According to OFR2, Ca$_{2}$Pt$_{3}$PdSi$_{4}$ in C222, No. 21 has a density of states within about 0.4 eV of the Fermi level of 0.446 states/eV per atom.
At the SOGGA level, Na incorporated on the Zr sublattice in AlB2-type ZrB$_{2}$ (with 25% sodium) shows a density of states within about 0.4 eV of the Fermi level of 0.239 states/eV per atom.
According to HSE06 hybrid DFT, a neutral Ge vacancy defect (next to 2 Ta and 8 Ti) in Ti$_{4}$TaGe$_{3}$ in I4/mcm, No. 140 (32-atom host supercell) has a density of states within about 0.4 eV of the Fermi level of 0.557 states/eV per atom.
At the N12 level, Ge substituting for Si in NbNi9Si2 in P4/mmm (1 in 8) shows a density of states within about 0.4 eV of the Fermi level of 0.520 states/eV per atom.
According to WC, ZrPt4Hg2Au2 in Imm2 has a density of states within about 0.4 eV of the Fermi level of 0.529 states/eV per atom.
At the HSE06 hybrid DFT level, Zn incorporated on the Al sublattice in IrCuAl$_{2}$ in Fm$\bar{3}$m, No. 225 (on 1 of 16 sublattice sites) shows a density of states within about 0.4 eV of the Fermi level of 0.310 states/eV per atom.
According to BLYP, Si incorporated on the P sublattice (next to 1 La, 2 Sc and 3 Y) in LaY$_{2}$ScP$_{4}$ in P2/m, No. 10 (on 1 of 16 sublattice sites) has a density of states within about 0.4 eV of the Fermi level of 0.245 states/eV per atom.
According to r2SCAN meta-GGA, Zr$_{3}$TiN in R$\bar{3}$m, No. 166 has a density of states within about 0.4 eV of the Fermi level of 0.887 states/eV per atom.
According to TM, Tl incorporated on the In sublattice in MgIn$_{2}$Bi in P4/mmm, No. 123 (on 1 of 16 sublattice sites) has a density of states within about 0.4 eV of the Fermi level of 0.454 states/eV per atom.
At the WC level, Mo incorporated on the Ti sublattice in Ti$_{2}$InAl in P4/mmm, No. 123 (on 1 of 16 sublattice sites) shows a density of states within about 0.4 eV of the Fermi level of 0.814 states/eV per atom.
According to HSE06 hybrid DFT, Ta$_{3}$Te$_{4}$ in P6$_{3}$/m, No. 176 has a density of states within about 0.4 eV of the Fermi level of 0.283 states/eV per atom.
At the r2SCAN+rVV10 level, a neutral Ga vacancy defect (site 2 of 2) in InGaSb$_{2}$ in C222, No. 21 (36-atom host supercell) shows a density of states within about 0.4 eV of the Fermi level of 0.393 states/eV per atom.
At the HSE06 hybrid DFT level, a neutral Ni vacancy defect in Hf$_{2}$TiNi$_{4}$Si$_{4}$ in Immm, No. 71 (33-atom host supercell) shows a density of states within about 0.4 eV of the Fermi level of 0.260 states/eV per atom.
According to BLYP, a neutral Au vacancy defect in Mg$_{4}$RhPd$_{2}$Au in R$\bar{3}$m, No. 166 (32-atom host supercell) has a density of states within about 0.4 eV of the Fermi level of 0.370 states/eV per atom.
At the r2SCAN meta-GGA level, In incorporated on the Al sublattice (site 1 of 3) in Rh$_{6}$NiAl$_{5}$ in Cmmm, No. 65 (on 1 of 15 sublattice sites) shows a density of states within about 0.4 eV of the Fermi level of 0.324 states/eV per atom, a spin polarisation near the Fermi level of -37.70 %, a net spin moment of the cell of 4.719 μB and a largest spin moment on one atom of 1.066 μB.
At the DFT (PBEsol) level, InGa$_{4}$P$_{2}$N$_{2}$Sb in Imm2, No. 44 shows a density of states within about 0.4 eV of the Fermi level of 0.171 states/eV per atom.
At the HISS level, Hg incorporated on the In sublattice (site 1 of 3) in In$_{6}$GaSb$_{7}$ in C2/m, No. 12 (on 1 of 18 sublattice sites) shows a density of states within about 0.4 eV of the Fermi level of 0.481 states/eV per atom.
At the HSE06 hybrid DFT level, YbScBi4O8I2 in I4/mmm shows a density of states within about 0.4 eV of the Fermi level of 0.271 states/eV per atom.
At the r2SCAN+SOC level, Ir incorporated on the Sn sublattice in D019 Ti$_{3}$Sn (on 1 of 6 sublattice sites) shows a density of states within about 0.4 eV of the Fermi level of 1.106 states/eV per atom.
According to BEEF-vdW, Co$_{2}$Cu$_{2}$Ag$_{3}$Al in P4mm, No. 99 has a density of states within about 0.4 eV of the Fermi level of 0.730 states/eV per atom and a largest spin moment on one atom of 1.666 μB.
According to BEEF-vdW, a neutral Rh-on-Pt antisite in YRhPt in Imma (36-atom cell) has a density of states within about 0.4 eV of the Fermi level of 0.752 states/eV per atom.
According to GFN1-xTB (tight binding), the neutral Li interstitial in Si$_{7}$C$_{5}$ in Pm, No. 6 (24-atom host supercell) has a density of states within about 0.4 eV of the Fermi level of 0.150 states/eV per atom.
According to HISS, a neutral Si vacancy defect (site 2 of 3) in La$_{2}$Rh$_{3}$ZnSi$_{4}$ in P$\bar{4}$m2, No. 115 (40-atom host supercell) has a density of states within about 0.4 eV of the Fermi level of 0.468 states/eV per atom.
According to r2SCAN meta-GGA, Ta incorporated on the Mo sublattice (site 1 of 2) in TiMo$_{2}$VS$_{8}$ in P3m1, No. 156 (on 1 of 6 sublattice sites) has a density of states within about 0.4 eV of the Fermi level of 0.263 states/eV per atom, a spin polarisation near the Fermi level of -7.23 %, a net spin moment of the cell of 2.908 μB and a largest spin moment on one atom of 0.994 μB.
According to OFR2, Al incorporated on the Sn sublattice in NbMoSn$_{4}$ in I4/mcm, No. 140 (with 6.25% aluminum) has a density of states within about 0.4 eV of the Fermi level of 0.606 states/eV per atom.
At the optB88-vdW level, Rh incorporated on the Zr sublattice in rock-salt ZrC (on 1 of 16 sublattice sites) shows a density of states within about 0.4 eV of the Fermi level of 0.263 states/eV per atom.
At the DFT-LDA level, Sn incorporated on the Al sublattice in Sc$_{2}$ZnAl$_{2}$ in P4/mbm, No. 127 (on 1 of 16 sublattice sites) shows a density of states within about 0.4 eV of the Fermi level of 0.543 states/eV per atom.
At the HSE06 hybrid DFT level, a neutral Pt vacancy defect (site 2 of 4) in Pt$_{9}$Zn$_{2}$In in P4/mmm, No. 123 (24-atom host supercell) shows a density of states within about 0.4 eV of the Fermi level of 0.578 states/eV per atom.
At the DFT (PBEsol) level, the neutral C interstitial in In$_{2}$TaNbN$_{4}$ in P$\bar{6}$m2, No. 187 (32-atom host supercell) shows a density of states within about 0.4 eV of the Fermi level of 0.126 states/eV per atom.
At the DFT (PBEsol) level, Co$_{3}$Si in P6$_{3}$/mmc, No. 194 shows a density of states within about 0.4 eV of the Fermi level of 1.350 states/eV per atom.
According to r2SCAN meta-GGA, In incorporated on the Pd sublattice in BaPdRhGe$_{2}$ in I$\bar{4}$m2, No. 119 (on 1 of 5 sublattice sites) has a density of states within about 0.4 eV of the Fermi level of 0.579 states/eV per atom.
At the r2SCAN meta-GGA level, Ga incorporated on the Al sublattice (site 4 of 5) in Ag$_{2}$Cu$_{5}$Al$_{5}$ in P3m1, No. 156 (with 5% gallium) shows a density of states within about 0.4 eV of the Fermi level of 0.304 states/eV per atom.